Calculated properties

When Pb3Zr2S7 (I4/mmm) is calculated with PET-OMat-S (machine-learned potential), the formation enthalpy is -0.9 eV atom⁻¹. We ran DFT (LDA) on GaAlNSb (Pmc2₁) (constrained to the GaAlNAs lattice) and found that its calculated band gap is 0.0 eV.